First-principles data

When the reaction TiCl4 → TiCl3* + Cl* (dissociative adsorption) on bare anatase TiO2(101) (1.16 nm² cell) is calculated with r2SCAN+rVV10, the length of the new Ti-O bond in the product is 1.77 Å and the length of the new Cl-Ti bond in the product is 2.23 Å.